Computed values

| Crystal | Symmetry | Case | Functional | Theoretical Eg (direct) [eV] |
|---|---|---|---|---|
| BaCa2As2 (barium calcium arsenide) | P-3m1, No. 164 | fixed BaCa2P2 cell | WC | 1.284 |